Formula & Symmetry & Functional & Formation energy [eV per atom] \\
\hline
trigonal Hf$_2$Zr$_2$CN$_3$ & P3m1 & HSE06 & -1.5 \\